Within HSE06, Pt on the Al site (Pt_Al) in α-aluminium oxide (charge -1, spin 1, about C3 symmetry, nucleus: Pt with 6 O at 2.09 to 2.22 Å, part of the defect and with the most spin) (remark: transition-metal guests' couplings missed their lab check; much of the isotropic part may be the PAW potential's error; the orbital term is left out, and may be large) is found to have an isotropic hfcc for ¹⁹⁵Pt of -1427 MHz.

a •N≡Ga2Al dangling bond with an added F, near the interface of SiO2 on polar-face Al0.25Ga0.75N (1.1 Å into the Al0.25Ga0.75N from interface 2, the N face, (000-1), of Al0.25Ga0.75N against SiO2) was studied in HISS (remark: one site in one model; the site was built around H, so may be tight; a lower structure may be missing; the passivant doesn't stay bonded at the defect; the defect moves or rebonds away from this site; not checked against measurements), where its binding energy of F relative to a free F atom (positive if bound), charge state -1 before and after binding equals 1.82 eV and its E_bind(F) (isolated-atom reference, exothermic positive, E_F = E_CBM of Al0.25Ga0.75N) equals 3.63 eV.

the V_O–H complex, with one H inside the vacancy, in a-InGaSnZnO (In:Ga:Sn:Zn = 2:1:1:2) (charge -1, with H bonded to Ga at 1.65 Å, In at 1.96 Å, and 2.39 Å from the nearest O) was studied in r2SCAN (remark: a learned potential made the glass; this method's wavenumbers just missed their lab check), where its highest harmonic vibrational frequency of H equals 1618 cm-1 and its H Bader charge equals -0.47 e.

Within ωB97M-V/C-PCM//B3LYP-D4, the step Si(OH)3(OC(O)(CH3)) + HF → CH3COOH + SiF(OH)3 in aqueous medium (undissociated molecules at 1 mol/L in pure water, no explicit solvent) (remark: checked against only a few measurements) is found to have a free-energy change ΔG from reactants to products at 25 °C of -55.1 kJ/mol.

Within r²SCAN+rVV10, initially unpassivated, dimerized germanium (100) in the buckled p(2×2) structure, after adsorbing 9.4 chlorine atoms per nm² (1.28 nm² cell) (remark: a rebuilt layer, which a real surface needn't reach) is found to have an average Bader charge on added Cl atoms coordinated to 1 Ge of -0.52 e and a mean Cl-Ge bond length for added Cl bonded to 1 Ge of 2.153 Å.

Within harmonic transition-state theory on optB88-vdW//rev-vdW-DF2, the reaction Ru(cymene)(chd)* → Ru(cymene)* + chd* on Ru(10-15) precovered with 0.6 cymene per nm² (1.69 nm² cell, chd: 1,3-cyclohexadiene, cymene: p-cymene) (remark: the same calculation in rev-vdW-DF2 missed its lab check on clean surfaces' barriers; an adsorbate's ring lies on the surface, and has nearly left its metal; it may split as it lands; the barrier may be far too high, as the path may not begin at the reactant's lowest pose; the layer rearranges into a higher form than its reference, and a lower one may exist; close to its periodic image, so may depend on the cell's size; the search may have missed a lower arrangement of the layer; may be too fast, as any rise to the separated fragments isn't counted) is found to have a log10(k_f/s⁻¹) at 200 °C of 2.4, a log10(k_f/s⁻¹) at 300 °C of 4.4 and a log10(k_f/s⁻¹) at 400 °C of 5.7.

N located at the Σ7 (321)[-111] symmetrical tilt grain boundary in body-centred cubic W (most stable site, one solute atom per 0.94 nm²) was studied in r2SCAN, where its distance from the N solute to the nearest W atom equals 2.02 Å, its q_Bader of the N solute equals -1.53 e and its Voronoi cell volume of the N solute equals 11.5 Å³.

The Li-Be pair (Li_Ga–Be_i) in gallium(III) nitride (GaN) (charge +1, spin 1/2, about Cs symmetry, nucleus: N with 1 Li at 1.93 Å and 3 Ga at 1.95 to 2.03 Å, with the most spin) was studied in DD-PBE0 on HSE06 geometries, where its ¹⁴N Fermi contact hyperfine constant equals 22.1 MHz, its nitrogen-14 anisotropic hyperfine parameter (A∥ − a)/2 equals 33.8 MHz, its ¹⁴N nuclear quadrupole coupling constant equals 4.03 MHz and its N↑ − N↓ in the atom's Voronoi cell equals 0.713 electrons.

Within LAK on r²SCAN geometries, a Zn atom (bonded to 4 O; to 5 O without the defect; 2.53 Å from the defect) at an O vacancy (charge +2; the missing O was bonded to 4 Zn; nearest metals Zn at 2.5 Å, Zn at 2.6 Å, Zn at 2.6 Å, Zn at 2.9 Å and Zn at 3.0 Å) in amorphous 5:1:6 indium-gallium-zinc oxide (remark: such values missed their lab check; a learned potential made the glass) is found to have a QCC C_Q for Zn-67 of 44.5 MHz.

An unsupported 0.66-nm-thick nanosheet with (112) faces, made of niobium monophosphide (NbP) [I41md, no. 109] (6 atomic layers, unlike faces with the top one Nb-terminated, with 3.4 F atoms/nm² adsorbed in an ordered layer on the top face) was studied in PBEsol on rescaled r²SCAN geometries (remark: this method missed its lab check on elements' work functions), where its (Φ_top + Φ_bottom)/2 equals 4.52 eV.

The band of the rock of CH3 bonded to C (mixed with the rock of CH2 bonded to C and N; the lower in wavenumber of 2 such; one mode per cell) at the reacting site before the step N-Hf(NH2)(NEtMe)2* + NH3 → N-Hf(NH2)2(NEtMe)* + HNEtMe (earlier: Hf(NEtMe)4 binds at N-H and loses NEtMe as HNEtMe, then NH3 replaces the grafted group's NEtMe with NH2, releasing HNEtMe) on β-Si3N4(0001) with 6.0 NH2 and 6.0 NH per nm² (1.5 nm² cell) was studied in r²SCAN+rVV10 (remark: not checked against measurements), where its IR intensity per cell with the field normal to the surface equals 1.9 km/mol.

a single Al adatom at an A step (with a square microfacet) of Ir(111) was studied in transition-state theory on PBEsol with r²SCAN+rVV10's prefactor (remark: the same calculation in r2SCAN+rVV10 missed its lab check on barriers; the prefactor is assumed, and may be tenfold off), where its exchange rate per path for step descent at 25 °C equals 8.9 s⁻¹, its exchange rate per path for step descent at 100 °C equals 2000 s⁻¹, its exchange rate per path for step descent at 250 °C equals 970000 s⁻¹ and its exchange rate per path for step descent at 400 °C equals 3e+07 s⁻¹.

Within DD-PBE0 on HSE06 geometries, Sn on Si's site next to interstitial Cr in diamond cubic Si [Fd-3m] (charge +1, spin 5/2, about C2v symmetry, nucleus: Si with 4 Si at 2.35 to 2.42 Å and 1 Cr at 2.74 Å, 2.74 Å from the atom with the most spin) (remark: the isotropic part lacks core polarization) is found to have a ²⁹Si isotropic hyperfine coupling constant of 2.58 MHz and an anisotropic ²⁹Si hyperfine constant b (A∥ = a + 2b) of -1.56 MHz.

The Fe-Li pair (Fe_Ga–Li_Ga) in β-gallia (charge -1, spin 2, on the Ga site with 4 O at a mean 1.84 Å and the Ga site with 6 O at a mean 2.00 Å, about C1 symmetry, nucleus: O with 3 Ga at 1.86 to 2.07 Å and 1 Fe at 2.12 Å, 2.12 Å from the atom with the most spin) was studied in HSE06, where its smallest-magnitude principal value of the ¹⁷O hyperfine tensor equals -6.80 MHz, its intermediate-magnitude principal value of the ¹⁷O hyperfine tensor equals -7.62 MHz, its principal component of A(¹⁷O) with the largest absolute value equals -15.1 MHz and its core contribution to the ¹⁷O Fermi contact term equals 1.57 MHz.

Within LDA, zinc- and titanium-codoped wurtzite AlN, with 8.33% and 8.33% of cation sites occupied, respectively ((0001) film at -3% biaxial strain, one quasi-random Al40Zn4Ti4N48 cell, lowest unconstrained path found for polarization reversal in 48 formula units) (remark: not checked against measurements; may be too low) is found to have a ferroelectric switching barrier of 94.4 meV per formula unit.

Within r2SCAN, the bound vacancy–bromine pair in copper (Cu) [Fm-3m, no. 225] (Br next to 12 Cu, including the vacancy's formation, Br taken from HBr with release of H2) (remark: not checked against measurements) is found to have an E_sol (no ZPE) of 2.74 eV and a zero-point-corrected energy of solution ΔE_sol of 2.73 eV.

Within RPBE on r²SCAN geometries, one impact of a neutral 35 eV Ar atom on bare non-crystalline InGaZnO4 (incident along the normal, aimed at a point 0.1 Å from the middle of the widest gap between the top atoms, on a line that passes 1.13 Å from O 1.8 Å below the top and 1.83 Å from Zn 2.4 Å below the top, slab at 0 K, at the moment of the greatest force on the projectile) (remark: not checked against measurements; one trajectory, not a mean; a learned potential made the glass) is found to have a potential energy change ΔE_pot from the resting slab and far-off projectile of 19.92 eV.

The band of the Si-O stretch of OH bonded to Si (mixed with the bend of OH bonded to Si; motion of the slab's own bonds; the lower in wavenumber of 2 such; 2 modes per cell) at the reacting site after the step O-Hf(C5H5)(OH)2* + H2O → O-Hf(OH)3* + CpH (earlier: HfCp(NMe2)3 binds at O-H and loses NMe2 as HNMe2, then H2O replaces the grafted group's NMe2 with OH, releasing HNMe2 (twice)) on hydroxylated α-cristobalite SiO2(101) (single silanols, 4.9 OH/nm²) (1.6 nm² cell) was studied in PBEsol (remark: the product may have lower forms), where its mean internuclear distance r of the bonds taking part in the stretch equals 1.637 Å.

the reaction cyclo[C(CH3)(NCH3)N(CH3)SiH]* → SiHC(CH3)(NCH3)2* on Ni/Si-terminated NiSi(010) (axes b < a < c) was studied in harmonic transition-state theory on optB88-vdW//rev-vdW-DF2 (remark: the same calculation in rev-vdW-DF2 missed its lab check on barriers), where its log10(k_f/s⁻¹) at 200 °C equals 10.7, its log10(k_f/s⁻¹) at 300 °C equals 11.1, its log10(k_f/s⁻¹) at 400 °C equals 11.4 and its log₁₀ of the backward rate constant k_b (s⁻¹) at 300 °C equals 9.4.

Y on Hf's site next to a vacancy of O in HfSiO4 [I41/amd] (charge 0, spin 1/2, about Cs symmetry, nucleus: Hf with 7 O at 2.06 to 2.24 Å, 3.14 Å from the atom with the most spin) was studied in PBEsol on HSE06 geometries (remark: this charge is never the stable one), where its N↑ − N↓ in the atom's Voronoi cell equals 0.047 electrons.

one adsorbed bismuth atom at a step with a triangular microfacet (B type) on the (0001) surface of hafnium was studied in PBEsol (remark: the same calculation in r2SCAN+rVV10 missed its lab check on metal adatoms), where its adsorption energy of the adatom attached to the step from the lower terrace, free-atom reference (negative = bound) equals -4.882 eV.

Within HSE06, extra Ga atom at an interstitial site near the amorphous Al2O3/amorphous InGaZn4O7 interface (4.7 Å into the amorphous Al2O3 from interface 1, bonded to 5 O at charge +3, bonded to 1 Al + 2 O at charge +1) (remark: one site in one model; shallow levels aren't counted) is found to have a charge state stable throughout the band gap of amorphous InGaZn4O7 of 3 e.

The etch step (*GeH)(*Si)2Si(OH) + HF(g) + H2O(g) → (*Si)2SiF(OH) + *GeH2 + H2O(g) (HF breaking the Si-Ge dimer bond, with H2O as the proton's relay) on (OH + H)/Si0.5Ge0.5(100) (one Si–OH and one Ge–H per dimer, alternate sides of the row) (at the Si that starts bonded to O at 1.66, Si at 2.35, Si at 2.36 and Ge at 2.47 Å, whose 2.47 Å bond breaks, 1.22 nm² cell) was studied in HSE06-D3(BJ)//r²SCAN+rVV10 (remark: r2SCAN+rVV10 missed its lab check on barriers; one random arrangement of the alloy), where its reaction barrier measured from the adsorbed initial state equals 0.92 eV, its TS energy relative to isolated reactants equals -0.27 eV, its transition-state energy relative to the adsorbed products equals 1.41 eV and its overall reaction barrier, taken as the greatest climb from any state to a later one on the energy profile including desorption equals 0.92 eV.

Cu on the Ga site (Cu_Ga) in gallium(III) arsenide (GaAs) (net spin 1 μB at charge -1 and 0 μB at charge -2) was studied in HISS + one-dimensional multiphonon theory with HSE06 coupling (remark: from an extrapolated curve; other routes probably dominate; such values missed their lab check badly, and real capture can be far faster), where its hole-capture cross section of the -2 charge state at room temperature, direct multiphonon process equals 1.7e-19 cm².